Computed values

- trigonal Sc3RhAu2 (space group #164): PET-OMAD-S (machine-learned potential) E_f -0.9 eV per atom
- L12 PdPt3: DFT (PBEsol) bulk modulus B0 270 GPa
- perovskite KVF3: DFT (PBE) (remark: not the ground state) magnetic moment 0.6 μB per atom
- hexagonal Na3Sb, (0001) in-plane biaxial strain of +2%, no out-of-plane cell relaxation: DFT (PBEsol) theoretical Eg^dir 0.370 eV [experimental value: Na3Sb (hexagonal, Na3As type, P63/mmc): band gap = 1.1 eV (n-type)]